First-principles data

GdCd7Zn8AsTe7Se8 (R3m) was studied in hybrid DFT (HSE06), where its computed band gap equals 1.51 eV.
Within r2SCAN+rVV10, Sc2Sn3Br12 (P2_1/m) is found to have an energy of formation of -1.32 eV/atom.